Computed values

crystal; symmetry; system; functional; remark; result
Ga5PAs3Sb; Imm2, no. 44; (010)-oriented surface, 8.1 Å thick; LDA; -; ionisation energy 4.79 eV
cesium dibromoiodate(I) (CsIBr2); R-3m, no. 166; (10-10)-oriented surface, 3.7 Å thick; r2SCAN; doubtful: a label or description may not fit the structure that was computed; theoretical minimum vertical band gap 2.861 eV
NbPtGe; P21/m; (010) surface, 3.9 Å film; PBEsol; -; electron work function 4.61 eV
tysonite-type bismuth fluoride; -; (0001)-oriented surface, 3.6 Å thick; LDA; -; electron affinity (EA) 5.28 eV
Pd2NiTe6; P-31m, no. 162; -; PBEsol; -; atomic volume 23.3 A^3/atom
Sn3Ge2Si3; Pmm2, no. 25; neutral Sn-on-Ge antisite defect (site 1 of 2), 32 atoms/cell; r2SCAN; -; "average outward displacement of the defect's nearest neighbors 0.127 Å; largest displacement of a host atom 0.148 Å"
TlSe-type InGaSe2; I4/mcm, no. 140; (100)-oriented surface, 12.2 Å thick; HSE06; doubtful: it includes the strain energy of another functional's geometry; γ_surf 0.12 J/m2
SrAgBi; F-43m, no. 216; (110)-oriented surface, 12.5 Å thick; r2SCAN; -; ionisation energy 3.65 eV
Ni3Sn; P6_3/mmc, no. 194; Sb on the Sn site, site fraction 1/6; r2SCAN; -; density of electronic states g(E) within roughly 0.4 eV on either side of the Fermi level 0.780 states/eV per atom
Pd3Cu2Sb; P2/m; -; HISS; -; density of electronic states g(E) within roughly 0.4 eV on either side of the Fermi level 0.242 states/eV per atom
Pt4Cu; I4/m, no. 87; (110)-oriented surface, 12.9 Å thick; PBEsol; -; density of electronic states g(E) within roughly 0.2 eV on either side of the Fermi level 1.370 states/eV per atom
Rh3Sn; Pm-3m, no. 221; (111)-oriented surface, 9.0 Å thick; r2SCAN; -; electron work function 4.70 eV